According to optB88-vdW, Ir11Ni (P-6m2, No. 187) has an average DOS within approximately ±0.4 eV of the Fermi level of 1.336 states/eV per atom.
According to r2SCAN+rVV10, In2Sc4N3Sb3 (P3m1) has an average DOS within approximately ±0.4 eV of the Fermi level of 0.402 states/eV per atom.
At the r2SCAN meta-GGA level, Ta4NbW3C4 (Pm) shows an average DOS within approximately ±0.4 eV of the Fermi level of 0.351 states/eV per atom.
At the DFT (PBE) level, Co2OS (P-4m2) (no spin) shows an average DOS within approximately ±0.4 eV of the Fermi level of 1.248 states/eV per atom and a ΔE vs. the FM-initialized calculation of 21.76 meV per Co atom.
According to r2SCAN meta-GGA, V2H (I4_1/amd, No. 141) has an average DOS within approximately ±0.4 eV of the Fermi level of 0.655 states/eV per atom.
At the rev-vdW-DF2 level, Bi4SeS (P-3m1) shows an average DOS within approximately ±0.4 eV of the Fermi level of 0.421 states/eV per atom.
At the DFT (PBEsol) level, HfTi5N6 (C2/m) (-0.8% uniaxial strain along [100]) shows an average DOS within approximately ±0.4 eV of the Fermi level of 0.395 states/eV per atom, an elastic strain energy of 0.947 meV atom⁻¹ and a σ (uniaxial, tension positive) of -3.744 GPa.
According to DFT (PBEsol), HoPtBi (P4_2/mmc, No. 131) (remark: doubtful: the average over energy may be far from the value at the Fermi level itself, and can even change the other way) has an average DOS within approximately ±0.4 eV of the Fermi level of 1.748 states/eV per atom.
At the r2SCAN meta-GGA level, CrFe4B2Si (I4/mcm, No. 140) (at a pressure of 5 GPa) shows an average DOS within approximately ±0.4 eV of the Fermi level of 0.615 states/eV per atom, a spin polarisation of the electronic states near the Fermi level of -8.62 % and a maximum site-projected spin moment of 1.955 μ_B.
At the r2SCAN+D4 level, AgCuAs2Se2 (Pmn2_1, No. 31) shows an average DOS within approximately ±0.4 eV of the Fermi level of 0.111 states/eV per atom.
At the DFT (PBE) level, Nb3Ru2Al7 (Fmmm, No. 69) shows an average DOS within approximately ±0.4 eV of the Fermi level of 0.683 states/eV per atom.
At the DFT (PBE) level, Ta4AlC3 (P63/mmc) (-2.4% biaxial strain in the (0001) plane) shows an average DOS within approximately ±0.4 eV of the Fermi level of 0.308 states/eV per atom.
At the r2SCAN meta-GGA level, Hf3ZrN2 (Imma, No. 74) shows an average DOS within approximately ±0.4 eV of the Fermi level of 0.397 states/eV per atom.
According to vdW-DF-C09, NbWMo2S8 (Pmm2) (-1% uniaxial strain along [010]) has an average DOS within approximately ±0.4 eV of the Fermi level of 0.241 states/eV per atom.
According to DFT (PBEsol), Ge3Bi2Se3Te3 (C2/m) has an average DOS within approximately ±0.4 eV of the Fermi level of 0.233 states/eV per atom.
At the r2SCAN meta-GGA level, WMoO5 (Amm2, No. 38) shows an average DOS within approximately ±0.4 eV of the Fermi level of 0.320 states/eV per atom.
At the optB88-vdW level, Al2B4N5P (Amm2) shows an average DOS within approximately ±0.4 eV of the Fermi level of 0.120 states/eV per atom.
According to r2SCAN meta-GGA, Sr2ZrRuO6 (P4/mbm) has an average DOS within approximately ±0.4 eV of the Fermi level of 0.356 states/eV per atom.
At the SCAN level, VNbO4 (Pc, No. 7) shows an average DOS within approximately ±0.4 eV of the Fermi level of 0.165 states/eV per atom, a spin polarisation of the electronic states near the Fermi level of 85.70 % and a maximum site-projected spin moment of 1.734 μ_B.
At the DFT (PBE) level, Zr12MnCoTe4 (P-62m, No. 189) (under biaxial strain of +2% in the (0001) plane) shows an average DOS within approximately ±0.4 eV of the Fermi level of 0.772 states/eV per atom.
At the DFT (PBE) level, HfNbSi (Pnma, No. 62) shows an average DOS within approximately ±0.4 eV of the Fermi level of 0.518 states/eV per atom.
According to LAK, ZrOs2 (P63/mmc) (+2.4% biaxial strain in the (0001) plane) has an average DOS within approximately ±0.4 eV of the Fermi level of 0.881 states/eV per atom.
At the PBE+D3(BJ) level, Hf2Pt2SSe7 (P3m1, No. 156) (+1.5% biaxial (0001) strain at constant perpendicular cell length) shows an average DOS within approximately ±0.4 eV of the Fermi level of 0.150 states/eV per atom, an elastic strain energy of 5.052 meV atom⁻¹ and a mean in-plane stress σ_∥ (positive = tensile) of 2.462 GPa.
According to WC, Hf2TiC3 (P2/m, No. 10) (under biaxial strain of -3.6% in the (001) plane) has an average DOS within approximately ±0.4 eV of the Fermi level of 0.147 states/eV per atom.